Computed values

DFT-PBEsol gives SnPdPtSi (space group Pmc21) (-1% biaxial strain in the (010) plane) an a of 3.666 Å, a lattice constant b of 6.502 Å, a c-axis length of 5.714 Å, a ρ of 10.93 g/cm³, an average nearest-neighbour interatomic distance of 2.456 Å and a minimum first-shell distance around Pt of 2.474 Å.